Computed values

Cs₂ZrBr₅Cl in Cm, monoclinic / hybrid DFT (HSE06) (remark: doubtful: it includes the strain energy of another functional's geometry) / energy of mixing from Cs2ZrCl6 and Cs2ZrBr6 in the P-3m1 structure: 1.318 meV/atom